Computed values

When La migration by the vacancy mechanism in NiSi2 (Fm-3m) (on Si's site, paired with a vacancy of Si, rich limits set by the pure elements or spontaneous vacancies, ignoring other compounds) is calculated with optB86b-vdW on r2SCAN geometries (remark: the same calculation in r2SCAN missed its lab check; an upper bound; diffusion in real samples may be far faster), the activation energy of diffusion with equilibrium vacancies (Ni-rich) is -0.88 eV and the activation energy of diffusion with equilibrium vacancies (Si-rich) is -0.39 eV.

We ran RPBE on r2SCAN geometries on Pt migration by the vacancy mechanism in OsAl (Pm-3m) (on Os's site, paired with a vacancy of Os, rich limits set by the pure elements or spontaneous vacancies, ignoring other compounds) (remark: the same calculation in r2SCAN missed its lab check; an upper bound; diffusion in real samples may be far faster) and found that its activation energy of diffusion with equilibrium vacancies (Os-rich) is 3.98 eV and its activation energy of diffusion with equilibrium vacancies (Al-rich) is 3.26 eV.

When vacancy-mediated migration of Cd in TaN (tantalum nitride) (P6̄2m, hexagonal) (at a Ta lattice site with a paired Ta vacancy, rich limits bounded by the pure elements or by spontaneously forming vacancies, no competing compounds included) is calculated with RPBE on r2SCAN geometries (remark: the same calculation in r2SCAN missed its lab check; may not be converged with the cell's size; diffusion in real samples may be far faster), the activation energy of diffusion with equilibrium vacancies (Ta-rich) is 6.39 eV and the activation energy of diffusion with equilibrium vacancies (N-rich) is 4.42 eV.

When vacancy-mediated migration of Ge in Ru-Al compound RuAl (Pm3̄m, cubic) (from Ge_Ru plus V_Ru, ground-state pair has Ge moved to the Al sublattice, rich-limit chemical potentials from the elements or vanishing vacancy formation energy, competing compounds neglected) is calculated with optB86b-vdW on r2SCAN geometries (remark: the same calculation in r2SCAN missed its lab check; an upper bound; diffusion in real samples may be far faster), the activation energy of diffusion with equilibrium vacancies (Ru-rich) is 3.43 eV and the activation energy of diffusion with equilibrium vacancies (Al-rich) is 2.17 eV.